First-principles data

We ran optPBE-vdW on FeCo2Ga in Fm-3m and found that its density of states within about 0.4 eV of the Fermi level is 0.513 states/eV per atom, its spin polarisation near the Fermi level is -16.86 % and its largest spin moment on one atom is 2.715 μB.
When Sr substituting for La in La2AuIn8 in P4/mmm (1 in 8) is calculated with DFT-r2SCAN, the density of states within about 0.4 eV of the Fermi level is 0.421 states/eV per atom.
When a neutral vacant silver site (site 4 of 4) in Ag<sub>4</sub>CuIn in P3m1 (24-atom simulation cell) is calculated with DFT-PBEsol, the density of states within about 0.4 eV of the Fermi level is 0.293 states/eV per atom.
When Nb<sub>4</sub>Ni<sub>9</sub>Ti<sub>2</sub> in Cm is calculated with DFT-HSE06, the density of states within about 0.4 eV of the Fermi level is 0.627 states/eV per atom.
We ran N12 on AlB<sub>13</sub>Nb<sub>14</sub> in C2 and found that its density of states within about 0.4 eV of the Fermi level is 0.263 states/eV per atom.
We ran rev-vdW-DF2 on a neutral vacant gallium site (site 2 of 2) in Ga<sub>2</sub>MgRh<sub>4</sub>Zn in P4/mmm (32-atom simulation cell) and found that its density of states within about 0.4 eV of the Fermi level is 0.494 states/eV per atom.
When P<sub>2</sub>W in Cmc2<sub>1</sub> is calculated with BLYP, the density of states within about 0.4 eV of the Fermi level is 0.186 states/eV per atom.
We ran DFT (LDA) on Sb<sub>4</sub>SeTe<sub>5</sub> in Imm2 (remark: doubtful: the cells may differ in a second way, such as a distortion that only some of them made, so their differences needn't come from the stated change) and found that its density of states within about 0.4 eV of the Fermi level is 0.592 states/eV per atom.
When GaIrZr<sub>4</sub> in I422 is calculated with r2SCAN+SOC, the density of states within about 0.4 eV of the Fermi level is 0.995 states/eV per atom.
When Fe<sub>2</sub>MnNi<sub>5</sub>Pt<sub>2</sub> in C2/m is calculated with HISS, the density of states within about 0.4 eV of the Fermi level is 0.246 states/eV per atom, the spin polarisation near the Fermi level is -28.68 % and the largest spin moment on one atom is 3.959 μB.
We ran DFT-r2SCAN on Al substituting for Fe in MnFePt2Ni4 in C2/m (1 in 4) and found that its density of states within about 0.4 eV of the Fermi level is 0.844 states/eV per atom, its spin polarisation near the Fermi level is -53.57 %, its net spin moment of the cell is 37.78 μB and its largest spin moment on one atom is 3.681 μB.
We ran optB88-vdW on aluminum at the magnesium position (site 3 of 3) in InMg<sub>5</sub> in C2/m (on 1 of 45 sublattice sites) and found that its density of states within about 0.4 eV of the Fermi level is 0.365 states/eV per atom.
When vanadium at the tantalum position (next to 2 Mo, 2 Ta and 4 W) in Mo<sub>2</sub>Ta<sub>3</sub>W<sub>3</sub> in Amm2 (on 1 of 12 sublattice sites) is calculated with DFT-r2SCAN, the density of states within about 0.4 eV of the Fermi level is 0.583 states/eV per atom.
We ran DFT-PBEsol on In<sub>2</sub>Mg<sub>5</sub>Sr in Immm and found that its density of states within about 0.4 eV of the Fermi level is 0.392 states/eV per atom.
When a neutral cobalt antisite on the germanium site in Co<sub>2</sub>GeMn in P4/mmm (32-atom simulation cell) is calculated with DFT-PBEsol, the density of states within about 0.4 eV of the Fermi level is 0.642 states/eV per atom, the spin polarisation near the Fermi level is 19.49 %, the net spin moment of the cell is 41.71 μB and the largest spin moment on one atom is 2.938 μB.
When a neutral C vacancy (next to 3 Nb and 3 Ta) in Ti2TaNbC2 in P3m1 (48-atom cell) is calculated with DFT-PBEsol, the density of states within about 0.4 eV of the Fermi level is 0.755 states/eV per atom.
When S<sub>3</sub>SeSn<sub>4</sub>Te<sub>4</sub> in P3m1 is calculated with DFT (LDA), the density of states within about 0.4 eV of the Fermi level is 0.349 states/eV per atom.
We ran DFT-r2SCAN on a neutral vacant silver site (site 3 of 3) in Ag<sub>2</sub>AlPd<sub>3</sub> in C2/m (36-atom simulation cell) and found that its density of states within about 0.4 eV of the Fermi level is 0.258 states/eV per atom.
We ran DFT-HSE06 on Ag substituting for Pd (5-fold site) in Ba2PtPd3Ga4 in C222 (1 in 9) and found that its density of states within about 0.4 eV of the Fermi level is 0.420 states/eV per atom.
We ran MS-PBEl on a neutral vacant cobalt site (6-fold site) in AlCoHf in P31m (27-atom simulation cell) and found that its density of states within about 0.4 eV of the Fermi level is 0.644 states/eV per atom.
When Ag<sub>9</sub>GaIn<sub>2</sub> in P4/mmm is calculated with SCAN+rVV10, the density of states within about 0.4 eV of the Fermi level is 0.313 states/eV per atom.
When a neutral Pd vacancy (10-fold site) in Ti3Co2Pd2As4 in Pm (33-atom cell) is calculated with DFT-PBEsol, the density of states within about 0.4 eV of the Fermi level is 0.687 states/eV per atom.
When AgCo<sub>2</sub>Sc<sub>5</sub> in Fmmm is calculated with DFT-r2SCAN, the density of states within about 0.4 eV of the Fermi level is 0.946 states/eV per atom.
We ran DFT (LDA) on a neutral molybdenum antisite on the hafnium site (8-fold site) in Ge<sub>6</sub>Hf<sub>5</sub>Mo<sub>5</sub> in P321 (32-atom simulation cell) and found that its density of states within about 0.4 eV of the Fermi level is 0.707 states/eV per atom.